Computed values

MgBeSi₂As₂P₂ (C2, #5) by r2SCAN-L → heat of formation -0.34 eV atom⁻¹
SrRh₆SbAs₃ (P-6m2, #187), neutral V_Rh defect (11-fold site), 33-atom host supercell by r²SCAN → density of electronic states g(E) within roughly 0.4 eV on either side of the Fermi level 0.472 states/eV per atom
silicon carbide, P_Si defect in a sheet, P doping level: 2.78% by r²SCAN → E_vac − E_CBM 2.60 eV
MgPdCuO₄ (Imma, #74), neutral Mg_Pd defect, 28-atom supercell, elemental reference states by HSE06 (remark: doubtful: it includes the strain energy of another functional's geometry) → formation energy -2.32 eV
BeZn₃Se₄ (R3m, #160), (11-20) surface, 3.9 Å thin film by r2SCAN+rVV10 → ionization potential (IP) 6.20 eV
LaAgCuGe2 (I-4m2) by LDA (remark: doubtful: it includes the strain energy of another functional's geometry) → heat of formation -0.50 eV atom⁻¹
rubidium tin trichloride (Amm2, #38), (010) surface, 19.0 Å thin film by rev-vdW-DF2 (remark: doubtful: it includes the strain energy of another functional's geometry) → E_surf 0.06 J/m²
TiPtTe4 (P-3m1), Al substituting for Pt, 1 in 4 by r²SCAN (remark: doubtful: it includes the strain energy of another functional's geometry) → energy of substitution 0.25 eV
SmZn₂Al₂ (I4/mmm, #139) by SevenNet-l3i5 (machine-learned potential) (remark: not the ground state) → Hill shear modulus 25.27 GPa, E_VRH 68.70 GPa, C11 109.1 GPa, C12 69.84 GPa, C13 65.31 GPa, C33 112.7 GPa
CaPd₂GaGe (P4/nmm, #129), (100) surface, 4.2 Å thin film by r²SCAN → work function Φ 3.73 eV
Hf₃Te₂ (I4/mmm, #139), Ti_Hf defect (10-fold site), Ti doping level: 16.7% by rVV10 → density of electronic states g(E) within roughly 0.4 eV on either side of the Fermi level 0.720 states/eV per atom
Zr₃SOSe₃Te (Cm, #8) by rev-vdW-DF2 → volume 24.9 A^3/atom
InGa₂BP₄ (Amm2, #38) by HSE06 → Hill shear modulus 56.16 GPa, E_VRH 138.9 GPa, νH 0.236, theoretical Vickers hardness (Hv, empirical model) 8.481 GPa, longitudinal sound velocity vl (polycrystalline) 6.233 km/s, shear sound speed (polycrystalline) 3.662 km/s
K₃H₂F (Immm, #71) by HSE06 → unit cell dimension a 3.922 Å, cell parameter along the b axis 5.544 Å, unit-cell edge length c 11.80 Å, crystallographic density Dx 1.790 g/cm^3, average nearest-neighbour interatomic distance 2.744 Å, minimum distance between any two atoms 2.715 Å
Ta₃WCo₈ (P3m1, #156), Hf_Ta defect (next to 12 Co, 1 Ta and 3 W), 1-in-9 replacement by r²SCAN → energy of substitution -0.13 eV
Sr₂GaSbP (P2₁/m, #11), (100) surface, 7.0 Å thin film by r²SCAN → average nearest-neighbour interatomic distance 2.671 Å, separation of the film's two opposite outermost atomic planes 4.984 Å, minimum distance between any two atoms 2.297 Å
ScZrGa₄ (Imm2, #44) by HSE12 → density of electronic states g(E) within roughly 0.2 eV on either side of the Fermi level 0.275 states/eV per atom
YZrAs (P4/nmm, #129), (100) surface, 8.1 Å thin film by GGA-PBEsol → work function Φ 3.57 eV
CaYPd₆ (P-6m2, #187), neutral Yᵢ defect, 24-atom supercell, elemental reference states by PET-MAD-S 1.6 (machine-learned potential) (remark: doubtful: the cell, or its vacuum, may be too small for this result) → formation energy 1.78 eV
In₄GaP₅ (I-4, #82), Al_In defect, Al doping level: 25% by PBEsol+D3(BJ) → calculated largest spacing between adjacent energy levels near the Fermi level 1.182 eV, calculated E_gap (HOMO-LUMO) 1.182 eV [experimental value: undoped Ga0.2In0.8P (alloy, F-43m): band gap 1.54 eV (single crystal, 300 K, direct, absorption)]
Sr3Ga3Ge2TaO14 (P321), neutral Sr vacancy, 46-atom cell, from the pure elements by WC (remark: doubtful: it includes the strain energy of another functional's geometry) → formation energy 11.03 eV
NaHCl₂ (C2/m, #12) by HSE06 → volume 23.6 A^3/atom
NbCo₃ (Pmmn, #59) by TM → density of electronic states g(E) within roughly 0.2 eV on either side of the Fermi level 0.970 states/eV per atom, spin polarization P close to the Fermi level -32.97 %, largest local magnetic moment (spin contribution) 0.812 μ_B
Mg₂TiAu₃ (P4/mmm, #123) by MS-PBEl → magnetic moment 0.17 μ_B/atom
Li₄RuH₆ (R-3c, #167), neutral V_Li defect (8-fold site), 44-atom supercell, elemental reference states by MACE-MPA-0 (machine-learned potential) → formation energy 1.68 eV
ScTi₂Ga₄ (I4/mmm, #139), neutral Sc_Ga defect, 28-atom supercell, elemental reference states by r²SCAN → formation energy 1.48 eV
Ca₂Pt₂Ge (Fdd2, #43), neutral V_Pt defect, 30-atom host supercell by r2SCAN+D3(BJ)-ATM → density of electronic states g(E) within roughly 0.4 eV on either side of the Fermi level 0.374 states/eV per atom
Sc2Cu2Bi (P4/mbm), (101) surface, 5.0 Å film by r²SCAN → work function Φ 3.33 eV
tantalum disilicide (P3₁12, #151), vanadium at the tantalum position, 1-in-9 replacement by GGA-PBEsol → energy of substitution 0.16 eV
Y8Ge5Sn (I-4), Al substituting for Ge (site 1 of 2), 20% Al by r2SCAN+D3(BJ) → density of electronic states g(E) within roughly 0.4 eV on either side of the Fermi level 0.458 states/eV per atom
Ti₄Cu₅Ag (Cmmm, #65) by PET-OMat-S (machine-learned potential) → Hill shear modulus 34.01 GPa, E_VRH 93.45 GPa, maximum zone-centre vibrational frequency of the computational cell 251.0 1/cm, νH 0.374, longitudinal sound velocity vl (polycrystalline) 4.901 km/s, shear sound speed (polycrystalline) 2.201 km/s
GaAl₅As₃Sb₃ (Pm, #6), neutral V_Sb defect (site 3 of 3), 24-atom host supercell by GGA-PBEsol (remark: doubtful) → total magnetic moment per cell 0.459 μ_B, largest local magnetic moment (spin contribution) 0.050 μ_B